La3O6Sc (010) (Amm2), 14.0 Å thick film
functional: HSE12s+SOC
remark: doubtful: it includes the strain energy of another functional's geometry
surface formation energy: 1.60 J/m^2

AuBaGa2Zn (100) (I-4m2), 4.6 Å thick film
functional: DFT (PBEsol)
surface formation energy: 0.81 J/m^2

AgCa5 (101) (P4/mmm), 11.0 Å thick film
functional: hybrid DFT (HSE06)
remark: doubtful: it includes the strain energy of another functional's geometry
surface formation energy: 0.61 J/m^2

Y2InN (Cmcm), (001) surface, 4.8 Å film
functional: PET-OMat-S (machine-learned potential)
surface formation energy: 0.83 J/m^2

NpPd3 (P63/mmc), (0001) surface, 21.3 Å film
functional: DFT (LDA)
remark: doubtful: it includes the strain energy of another functional's geometry
surface formation energy: 1.71 J/m^2

FeRhTi4 (110) (P4/mmm), 4.2 Å thick film
functional: HSE12+SOC
remark: doubtful: it includes the strain energy of another functional's geometry
surface formation energy: 2.39 J/m^2

BaLa4 (101) (I4/mmm), 3.7 Å thick film
functional: HSEsol
remark: doubtful: it includes the strain energy of another functional's geometry
surface formation energy: 0.74 J/m^2

AgCuTl2Cl6 (I4/mmm), (100) surface, 6.9 Å film
functional: DFT (r2SCAN)
surface formation energy: 0.22 J/m^2

Ba5Se4Te (100) (Immm), 4.7 Å thick film
functional: PET-OMAD-S (machine-learned potential)
surface formation energy: 0.45 J/m^2

ClCs3F2 (11-20) (P-3m1), 11.0 Å thick film
functional: PET-MAD-S 1.6 (machine-learned potential)
surface formation energy: 0.26 J/m^2

Ca2CdSb2 (110) (Pnma), 7.7 Å thick film
functional: BEEF-vdW
remark: doubtful: it includes the strain energy of another functional's geometry
surface formation energy: 0.73 J/m^2

Sb2SnSr2 (100) (P4/mbm), 16.4 Å thick film
functional: DFT (PBEsol)
surface formation energy: 0.48 J/m^2

Ba6Sr2Pd (Fm-3m), (111) surface, 21.6 Å film
functional: DFT (PBEsol)
surface formation energy: 0.29 J/m^2

Ga2Ni5Pt2 (100) (C2/m), 10.5 Å thick film
functional: WC
remark: doubtful: it includes the strain energy of another functional's geometry
surface formation energy: 2.53 J/m^2

Mo2TaW (010) (Immm), 11.2 Å thick film
functional: DFT (LDA)
remark: doubtful: it includes the strain energy of another functional's geometry
surface formation energy: 3.31 J/m^2

Pb6S5Te (100) (C2/m), 10.4 Å thick film
functional: r2SCAN+SOC
remark: doubtful: it includes the strain energy of another functional's geometry
surface formation energy: 0.34 J/m^2

FeHf4Si (101) (P4/mcc), 8.2 Å thick film
functional: SevenNet-l3i5 (machine-learned potential)
surface formation energy: 1.55 J/m^2

Al4FeMn (101) (P4/mmm), 8.5 Å thick film
functional: DFT (PBEsol)
remark: doubtful
surface formation energy: 2.33 J/m^2

La2Sr (10-11) (P-3m1), 9.3 Å thick film
functional: r2SCAN+D4
surface formation energy: 0.66 J/m^2

Cd5S2Se3 (11-20) (R3m), 6.3 Å thick film
functional: hybrid DFT (HSE06)
surface formation energy: 0.36 J/m^2

Ag7Au2 (10-10) (P-62m), 20.6 Å thick film
functional: DFT (r2SCAN)
surface formation energy: 0.93 J/m^2

Ge2Lu2O7 (110) (C2/m), 5.4 Å thick film
functional: DFT (PBEsol)
surface formation energy: 1.09 J/m^2

CoNi (P-6m2), (11-20) surface, 3.7 Å film
functional: DFT (PBEsol)
surface formation energy: 2.90 J/m^2

O4TaV (010) (P21/c), 4.7 Å thick film
functional: GAM
remark: doubtful: it includes the strain energy of another functional's geometry
surface formation energy: 0.83 J/m^2